Simulation summary

optB88-vdW on rev-vdW-DF2 geometries gives an ordered monolayer of the phosphonic acid C10H6F17O3P (R-PO(OH)2 → RPO3H* + ½ H2, R = 1H,1H,2H,2H-perfluorodecyl) on bare Ir(111) (3.14 molecules per nm², 2 per cell) (remark: not checked against measurements; a thicker slab probably binds a little more strongly) a ΔE_rxn per molecule (vs uncoated surface + gas, negative if favourable) of -2.48 eV.
PBEsol ΔSCF on r2SCAN+rVV10 geometries predicts that an O atom (bonded to H and C; donating an H bond to F) of intact adsorbed CF3COOH on fluorinated monoclinic HfO2(-111), with 18.3 F per nm² (coverage 0.76 per nm²) (remark: not checked against measurements; the surface is metastable, as it has a lower form; a bond of the surface opens) has an O 1s core-level shift with respect to the O atom bound to H and C in gaseous CF3COOH of -0.42 eV.
LDA gives a (111)-oriented rock-salt MgO/CaO superlattice (3 and 1 cation planes in turn, stress-free) (remark: not checked against measurements) an energy difference from 0.75 B1 MgO + 0.25 B1 CaO of 127.2 meV per formula unit.
RPBE at r2SCAN's lattice gives Cl on O's site in α-Al2O3 (space group R-3c) (charge +1, C2 symmetry) an average distance between the defect Cl atom and 2 neighboring Al atoms of 2.125 Å.
PBEsol + Kubo-Greenwood gives randomly located carbon interstitial defects (C_i) in zirconium trialuminide (space group I4/mmm, tetragonal) (D023 structure, 5.8 per 100 lattice sites, atoms at rest, averaged over directions) (remark: not checked against measurements) a residual (zero-temperature) resistivity of 43.0 μΩ cm and a concentration-normalised residual resistivity of the defects of 7.5 μΩ cm per % of sites.
PBE0-D3(BJ)/SMD//B3LYP-D4 gives the cleavage of the Ge-H bond of GeH2(SiH3)-H (a cluster model of SiGe) by F⁻ with NH4⁺ in aqueous solution (3 further explicit waters, etchant at 1 mol/L, its parts already together, direct path with no adduct) (remark: this method missed its lab check; the change with temperature is unreliable; ωB97M-V's barriers for Ge and SiGe are far above those from measured etch rates) a decadic logarithm of the Eyring–Polanyi rate per bond in s⁻¹ at 80 °C with the pre-formed etchant complex at 1 mol dm⁻³ of -8.9.
optB86b-vdW gives a bilayer of H-MoSeTe (Se-Mo-Te from the bottom) midway between AbA BaB and AbA CbC stacking (sites lettered from the bottom, anions in capitals) (remark: not checked against measurements; sensitive to the choice of valence shells) a total energy minus that of the AbA BaB stacking sequence of 30.91 meV per unit cell and an interlayer gap Δz between the interfacial atomic planes of 3.446 Å.
LAK ΔSCF on r2SCAN geometries gives an O atom (of a hydroxyl; neighbours In at 2.11 Å (which has 5 O), In at 2.28 Å (5 O), In at 2.36 Å (5 O); H at 1.009 Å; 1.01 Å from the defect) at an O vacancy holding two H (charge +2; as one H on metal and a hydroxyl; the missing O was bonded to 3 In; nearest metals In at 1.9 Å, In at 2.3 Å, In at 2.7 Å, Zn at 3.3 Å and Zn at 3.4 Å) in amorphous In-Zn-O with In:Zn = 1:1 (remark: a learned potential made the glass; includes a lasting rearrangement of the glass; without the cell's charged background, about 0.2 eV higher per unit of positive charge) an EB(O 1s) − ⟨EB(O 1s, defect-free film)⟩ of 1.74 eV.
r2SCAN+rVV10 gives the reaction AsH2C(CH3)3(g) + CH3* → AsHC(CH3)3* + CH4(g) (exchange with a surface group; the molecule's H atom bonds to the surface group's C atom, and the rest of the molecule stays on the surface) at a surface In atom on otherwise clean InAs(110) (a neighbouring As bears H, 1.57 nm² cell) a Bader net atomic charge on the reacting In atom, transition state of 0.94 e, a Bader net atomic charge on the reacting C atom, transition state of -0.42 e, a Bader net atomic charge on the reacting As atom, transition state of 0.31 e and a Bader net atomic charge on the reacting H atom, transition state of 0.14 e.
LAK on r2SCAN geometries gives an O atom (bonded to 3 In and 1 Zn at 2.04 to 2.49 Å) in amorphous In-Zn-O with In:Zn = 5:1 (defect-free, quenched sample 7) (remark: such values missed their lab check; a learned potential made the glass) a ¹⁷O quadrupole coupling C_Q (eQV_zz/h) of 2.94 MHz.
HSE06 gives Bi_Si in sinoite (disilicon dinitride oxide) (charge 0, spin 1/2, about C1 symmetry, nucleus: Bi with 1 O at 2.10 Å and 3 N at 2.10 to 2.12 Å, part of the defect, 2.1 Å from the atom with the most spin) (remark: the isotropic part lacks core polarization) an isotropic ²⁰⁹Bi hyperfine coupling a of 19655 MHz and a b for ²⁰⁹Bi (A∥ = a + 2b) of 78.4 MHz.
r2SCAN+rVV10 predicts that the band of the O-H stretch of OH bonded to Si (one mode per cell) at the reacting site before the step O-SiMe3* + Si2Cl6 → O-Si(SiCl3)Cl2* + SiMe3Cl (earlier: SiMe3(NMe2) binds at O-H and loses NMe2 as HNMe2; SiCl3 = trichlorosilyl) on hydroxylated (101) face of α-cristobalite SiO2 with 4.9 OH nm⁻² present as single silanols (1.6 nm² cell) has a ⟨d⟩ of the stretching bonds of 0.963 Å and a bond-projected interatomic force constant in Cartesian coordinates of 48.9 eV/Å².